DFT results

When S1 Sb4 Sc5 [I4/mmm] is calculated with DFT-HSE06, the V/N is 24 Å³/atom.